As2SO2 (C2) / HSE06+BSE / index of refraction n at a wavelength of 589 nm accounting for electron-hole attraction: 2.573